First-principles data

formula, space group, functional, result
C2 Ca1 Ni1 O6, No. 148, r2SCAN+U, "Λ_50 (r2SCAN+U phonon BTE, 300 K) 25.6 nm; r2SCAN+U BTE 4ph share of heat-carrying phonon scattering at T = 300 K 10.1 %"
Ge1 Ni4 O8 Ti1, No. 216, r2SCAN+U, "Λ_50 (r2SCAN+U phonon BTE, 300 K) 131.2 nm; r2SCAN+U BTE 4ph share of heat-carrying phonon scattering at T = 300 K 3.0 %"
Cu5 Mg1 O8, No. 119, r2SCAN+U, "Λ_50 (r2SCAN+U phonon BTE, 300 K) 95.9 nm; r2SCAN+U BTE 4ph share of heat-carrying phonon scattering at T = 300 K 7.5 %"
Mg2 O8 Ti3, No. 186, r2SCAN+U, "Λ_50 (r2SCAN+U phonon BTE, 300 K) 14.5 nm; average lattice thermal conductivity of the isotopically pure crystal at 300 K (BTE, r2SCAN+U) 5.04 W m⁻¹ K⁻¹; r2SCAN+U BTE 4ph share of heat-carrying phonon scattering at T = 300 K 10.2 %; enhancement of lattice thermal conductivity by isotopic purification at 300 K (r2SCAN+U) 0.77 %"
B2 O4 V1, No. 15, r2SCAN+U, "Λ_50 (r2SCAN+U phonon BTE, 300 K) 85.5 nm; r2SCAN+U BTE 4ph share of heat-carrying phonon scattering at T = 300 K 2.2 %"
alpha-copper(II) orthovanadate, No. 2, r2SCAN+U, "Λ_50 (r2SCAN+U phonon BTE, 300 K) 5.2 nm; r2SCAN+U BTE 4ph share of heat-carrying phonon scattering at T = 300 K 25.0 %; fraction of bulk lattice thermal conductivity retained at a grain size of 50 nm (300 K, r2SCAN+U) 81.8 %"